We ran hybrid DFT (HSE06) on Pb₅STe₃Se in Imm2, No. 44 (remark: doubtful: the cell and its end members may not have kept one structure) and found that its ΔE_mix vs. Immm Pb₅SSe₄ and Immm Pb₅STe₄ is 13.84 meV atom⁻¹.